[r2SCAN] amorphous phase of In-Ga-Zn-O with 3:1:1 cation stoichiometry, 98 O atoms, defect-free, melt-quenched sample 7 (remark: not checked against measurements; a learned potential made the glass): standard deviation of the initial-state O 1s core-level shift across atoms = 0.34 eV, minimum minus mean O 1s binding energy in the initial-state approximation = -0.92 eV, highest initial-state O 1s core-level shift (CLS) with respect to the atoms' mean binding energy = 0.70 eV
[r2SCAN] amorphous In2O3, 108 O atoms, defect-free, quenched sample 7 (remark: not checked against measurements; a learned potential made the glass): standard deviation of the initial-state O 1s core-level shift across atoms = 0.31 eV, minimum minus mean O 1s binding energy in the initial-state approximation = -0.78 eV, highest initial-state O 1s core-level shift (CLS) with respect to the atoms' mean binding energy = 0.82 eV